formula  case  theory  remark  defect level (+2/+1) above EV of silicon [eV]
vacant O site near the interface of the HfO2/SiO2 stack on the (110) face of Si  0.1 Å into the amorphous HfO2 from interface 2, the first interface of SiO2 with HfO2, at a site bonded to 2 Hf + 1 Si  TASK  one site in one model; a nearby site is lower; a lower state of another sort isn't counted; a lower structure may be missing; the same calculation in HSE06 missed its lab check  0.16